Calculated properties

According to HSE06 hybrid DFT, TlZnScSe$_{3}$ [Cmcm] has a computed electronic band gap of 2.37 eV.
At the DD-RSH-CAM with spin-orbit coupling level, Li3Al3Sb2Te2Br2 [P-4m2] shows a computed electronic band gap of 2.40 eV.
At the HSE06 hybrid DFT level, zinc oxide [Immm] shows a computed electronic band gap of 2.40 eV. Experiment gives ZnO (phase not stated) a band gap of 3.37 eV (intrinsic ZnO).
According to r²SCANh, Ag$_{16}$PdTa$_{14}$WO$_{48}$ [R$\bar{3}$] has a computed electronic band gap of 2.33 eV.